{"compound": "cesium uranium tantalum oxide CsUTaO6", "space_group": "Imma", "system": "temperature: 1200", "method": "PET-OMat corrected by r2SCAN, by classical dynamics at 300 K", "linear thermal expansivity at room temperature by molecular dynamics using an interatomic potential corrected by density functional theory [ppm/K]": 5.4}
{"compound": "lanthanum niobate (LaNbO4)", "space_group": "I4_1/amd", "system": "temperature: 1200", "method": "PET-MAD corrected by r2SCAN, by classical dynamics at 300 K", "linear thermal expansivity at room temperature by molecular dynamics using an interatomic potential corrected by density functional theory [ppm/K]": 4.3}
{"compound": "tantalum pentoxide (Ta2O5)", "space_group": "C2/m", "system": "temperature: 1200", "method": "PET-MAD corrected by r2SCAN, by classical dynamics at 300 K", "linear thermal expansivity at room temperature by molecular dynamics using an interatomic potential corrected by density functional theory [ppm/K]": 1.4}
{"compound": "Si3KrO6", "space_group": "R-3m", "system": "temperature: 1200", "method": "PET-MAD corrected by r2SCAN, by classical dynamics at 300 K", "linear thermal expansivity at room temperature by molecular dynamics using an interatomic potential corrected by density functional theory [ppm/K]": -2.4}
{"compound": "aluminum vanadate (AlVO4)", "space_group": "I-4", "system": "temperature: 800", "method": "PET-MAD corrected by r2SCAN, by classical dynamics at 300 K", "linear thermal expansivity at room temperature by molecular dynamics using an interatomic potential corrected by density functional theory [ppm/K]": -33.0}
{"compound": "magnesium beryllium vanadium oxide MgBe3V8O24", "space_group": "P1", "system": "temperature: 800", "method": "PET-MAD corrected by r2SCAN, by classical dynamics at 300 K", "linear thermal expansivity at room temperature by molecular dynamics using an interatomic potential corrected by density functional theory [ppm/K]": -5.6}
{"compound": "terbium copper oxide TbCuO2", "space_group": "P6_3/mmc", "system": "temperature: 1200", "method": "PET-OMat corrected by r2SCAN, by classical dynamics at 300 K", "linear thermal expansivity at room temperature by molecular dynamics using an interatomic potential corrected by density functional theory [ppm/K]": 4.1}
{"compound": "ArSi3O6", "space_group": "R-3m", "system": "temperature: 1200", "method": "PET-MAD corrected by r2SCAN, by classical dynamics at 300 K", "linear thermal expansivity at room temperature by molecular dynamics using an interatomic potential corrected by density functional theory [ppm/K]": -4.3}
{"compound": "terbium vanadate (TbVO4)", "space_group": "I4_1/amd", "method": "PET-OMat corrected by r2SCAN, by classical dynamics at 300 K", "linear thermal expansivity at room temperature by molecular dynamics using an interatomic potential corrected by density functional theory [ppm/K]": 5.9}
{"compound": "CsTa3O12Se2", "space_group": "P-3m1", "method": "PET-MAD corrected by r2SCAN, by classical dynamics at 300 K", "linear thermal expansivity at room temperature by molecular dynamics using an interatomic potential corrected by density functional theory [ppm/K]": 13.2}
{"compound": "boron oxide-I", "system": "temperature: 1200", "method": "PET-MAD corrected by r2SCAN, by classical dynamics at 300 K", "linear thermal expansivity at room temperature by molecular dynamics using an interatomic potential corrected by density functional theory [ppm/K]": 17.5}
{"compound": "actinium vanadium oxide AcVO4", "space_group": "I4_1/amd", "system": "temperature: 1200", "method": "PET-MAD corrected by r2SCAN, by classical dynamics at 300 K", "linear thermal expansivity at room temperature by molecular dynamics using an interatomic potential corrected by density functional theory [ppm/K]": 4.0}
{"compound": "NaWO3", "space_group": "Pm-3m", "system": "temperature: 1200", "method": "PET-MAD corrected by r2SCAN, by classical dynamics at 300 K", "linear thermal expansivity at room temperature by molecular dynamics using an interatomic potential corrected by density functional theory [ppm/K]": 12.2}
{"compound": "Ruddlesden–Popper Ti3La2Li2O10", "method": "PET-MAD corrected by r2SCAN, by classical dynamics at 300 K", "linear thermal expansivity at room temperature by molecular dynamics using an interatomic potential corrected by density functional theory [ppm/K]": 13.3}
{"compound": "lanthanum samarium niobium oxide LaSm2Nb3O12", "space_group": "I4_1/amd", "system": "temperature: 1200", "method": "PET-OMat corrected by r2SCAN, by classical dynamics at 300 K", "linear thermal expansivity at room temperature by molecular dynamics using an interatomic potential corrected by density functional theory [ppm/K]": 4.3}
{"compound": "TmCuW2O8", "space_group": "P-1", "system": "temperature: 1200", "method": "PET-OMat corrected by r2SCAN, by classical dynamics at 300 K", "linear thermal expansivity at room temperature by molecular dynamics using an interatomic potential corrected by density functional theory [ppm/K]": 2.5}